Simulation summary

Janus PtSSe, neutral Cuᵢ, 27-atom cell / PBE+D3(BJ) / density of states within about 0.4 eV of the Fermi level: 0.272 states/eV per atom
Ta3Nb3C2N4 in Cm / PBE / density of states within about 0.4 eV of the Fermi level: 0.246 states/eV per atom / energy of mixing from Ta3CN2 and Nb3CN2 in the Amm2 structure: -0.539 meV/atom
WGeSi in I4mm, under -1% of biaxial strain in the (001) plane / PBE / density of states within about 0.4 eV of the Fermi level: 0.217 states/eV per atom
infinite-layer CaCuO₂ / r2SCAN / density of states within about 0.4 eV of the Fermi level: 0.178 states/eV per atom